Simulation summary

Task: estimate the r2SCAN meta-GGA result for Hf5Zn(110) [No. 123] (8.9 Å film).
Answer: work function 4.1 eV